Simulation summary

Q: What does RPBE give for As substituting for Si at the coincidence interface of C54 TiSi2(001) with N-terminated TiN(111) (one solute atom per 1.38 nm², matched at 7:19 surface cells, rotated by 4.2°, TiN strained by -3.1% and -3.6%, with a the shortest axis and c the longest) (remark: not checked against measurements; an idealized interface, with no sites tried inside the TiN)?
A: The E_seg,min (from a substitutional site in bulk TiSi2, negative if bound) is -0.24 eV.

Q: What does RPBE give for Si-site Sn at the (131) twin boundary in the C54 phase of TiSi2 (A = 0.73 nm² per solute, unit cell set with c > b > a) (remark: not checked against measurements)?
A: The E_seg,min (from a substitutional site in bulk TiSi2, negative if bound) is -0.13 eV.